| Crystal | Functional | Result | experiment |
|---|---|---|---|
| Hg0.625Mg0.375S/CdS0.6875Se0.3125 heterojunction on a (110) InP substrate | HSE06 + SOC | conduction band discontinuity ΔE_c (positive if higher in CdS0.6875Se0.3125) 0.373 eV; valence band discontinuity ΔE_v (positive if higher in Hg0.625Mg0.375S) -0.070 eV; calculated band gap of Hg0.625Mg0.375S 1.495 eV; calculated band gap of CdS0.6875Se0.3125 1.799 eV | - |
| Al0.3125Ga0.6875As0.5Sb0.5/In0.5Al0.5As heterojunction on a (001) InAs substrate | HSE06 + SOC | conduction band discontinuity ΔE_c (positive if higher in In0.5Al0.5As) -0.160 eV; valence band discontinuity ΔE_v (positive if higher in Al0.3125Ga0.6875As0.5Sb0.5) 0.438 eV; calculated band gap of Al0.3125Ga0.6875As0.5Sb0.5 0.749 eV; calculated band gap of In0.5Al0.5As 1.027 eV | - |
| CdS0.1875Se0.8125/ZnTe heterojunction on a (001) ZnTe substrate | HSE06 + SOC | conduction band discontinuity ΔE_c (positive if higher in ZnTe) 1.359 eV; valence band discontinuity ΔE_v (positive if higher in CdS0.1875Se0.8125) -0.844 eV; calculated band gap of CdS0.1875Se0.8125 1.474 eV; calculated band gap of ZnTe 1.989 eV | - |
| β-Ga2O3/β-Al0.5In0.5GaO3 on β-Ga2O3(001) | a dielectric-dependent hybrid + SOC | conduction band discontinuity ΔE_c (positive if higher in β-Al0.5In0.5GaO3) -0.059 eV; calculated band gap of β-Ga2O3 5.041 eV; calculated band gap of β-Al0.5In0.5GaO3 4.815 eV | - |
| In0.375Ga0.625As/InAs0.0625P0.9375 heterojunction on a (110) In0.375Ga0.625As substrate | HSE06 + SOC | conduction band discontinuity ΔE_c (positive if higher in InAs0.0625P0.9375) 0.255 eV; valence band discontinuity ΔE_v (positive if higher in In0.375Ga0.625As) 0.338 eV; calculated band gap of In0.375Ga0.625As 0.751 eV; calculated band gap of InAs0.0625P0.9375 1.344 eV | - |
| Si0.71875Ge0.28125/Si0.875Sn0.125 heterojunction on a (001) Si0.75Ge0.25 substrate | HSE06 + SOC | conduction band discontinuity ΔE_c (positive if higher in Si0.875Sn0.125) -0.107 eV; valence band discontinuity ΔE_v (positive if higher in Si0.71875Ge0.28125) -0.189 eV; calculated band gap of Si0.71875Ge0.28125 1.016 eV; calculated band gap of Si0.875Sn0.125 0.721 eV | - |
| β-Al0.75In0.25GaO3/β-Al0.75In0.5Ga0.75O3 on β-Al0.75In0.5Ga0.75O3(−201) | a dielectric-dependent hybrid + SOC | conduction band discontinuity ΔE_c (positive if higher in β-Al0.75In0.5Ga0.75O3) -0.188 eV; calculated band gap of β-Al0.75In0.25GaO3 5.305 eV; calculated band gap of β-Al0.75In0.5Ga0.75O3 4.957 eV | - |
| AlSb/GaSb heterojunction on a (001) GaSb substrate | HSE06 + SOC | conduction band discontinuity ΔE_c (positive if higher in GaSb) -0.420 eV; valence band discontinuity ΔE_v (positive if higher in AlSb) -0.447 eV; calculated band gap of AlSb 1.456 eV; calculated band gap of GaSb 0.589 eV | the interface of GaSb with AlSb: conduction band offset = 0.51 eV (in size, (100) face, AlSb on GaSb(100), photoemission), valence band offset = 0.4 eV (in size, superlattice, photoemission) |